1. AgCdInS3 in Cm: r2SCAN+rVV10 calculated band gap Eg 0.56 eV
2. AgI4LiMn in I-4: HSE06 calculated band gap Eg 3.81 eV